First-principles data

crystal	system	theory	⁶⁹Ga quadrupole coupling constant [MHz]	Voronoi spin population of the atom [electrons]
GaN	Ga-site Mn adjacent to Ga-site Al, charge -1, spin 5/2, about C1 symmetry, nucleus: Ga with 4 N at 1.90 to 1.96 Å, 3.2 Å from the atom with the most spin, mean of 2 alike	DD-PBE0 on HSE06 geometries	-12.7	0.011